formula, symmetry, case, theory, remark, energy relative to the Cmmm order [meV/atom]
Na2PbI4, Imma, ordered Imma structure with 46% unlike-atom pairs, PBEsol, -, 39.77
Sc4GeTe3, Cmmm, ordered Immm structure with 42% unlike-atom pairs, r2SCAN-L, doubtful: it includes the strain energy of another functional's geometry, -0.045
Y4IrTe3, Cmmm, Imma order, PET-OMAD-S (machine-learned potential), doubtful: a label or description may not fit the structure that was computed, 0.005
GaTaO4, P-421m, -, SevenNet-0 (machine-learned potential), -, 2.589
ordered YAs0.25P0.5Sb0.25, P2/m, -, MACE-MPA-0 (machine-learned potential), -, -26.23
ordered GaSb0.5As0.5, Pmn21, -, r2SCAN, doubtful: a label or description may not fit the structure that was computed, 18.75
WAlO4, Imm2, -, r2SCAN, doubtful, 62.19
Ca2CoCuO4, Immm, Immm order with 50% unlike pairs, r2SCAN+rVV10, doubtful: it includes the strain energy of another functional's geometry, 7.182